Compound; Space group; System; Functional; Remark; ΔE_f [eV]
Pt2Ni2Cu2Al9; P3m1; neutral interstitial Ni (Ni_{i}), pure-element reservoirs, 45-atom supercell; SevenNet-0 (machine-learned potential); -; -0.7
RhIn5; I4/mcm; neutral Rh interstitial, 24-atom cell, In-rich; r2SCAN-L; doubtful: it includes the strain energy of another functional's geometry; 0.6
TaWSi; Pnma; neutral W-site vacancy (V_{W}), pure-element reservoirs, 24-atom supercell; DFT-PBEsol; -; 1.0
LiPdH; P4/mmm; neutral O interstitial, 48-atom cell, from the pure elements; SevenNet-0 (machine-learned potential); -; -1.4
Al6P2As3Sb; P3m1; neutral P antisite on the Sb site (P_{Sb}), pure-element reservoirs, 48-atom supercell; MACE-MPA-0 (machine-learned potential); -; -1.1
Ga4Al3P4As3; Imm2; neutral Ga-site vacancy (V_{Ga}) (site 3 of 4), pure-element reservoirs, 28-atom supercell; PET-MAD-S 1.6 (machine-learned potential); -; 4.1
ZrRhAs; F-43m; neutral Rh interstitial, 24-atom cell, from the pure elements; DFT-PBEsol; -; 2.1
RhPd2In4; I4/mmm; neutral C interstitial (C_{i}), pure-element reservoirs, 28-atom supercell; DFT (r2SCAN); -; 4.1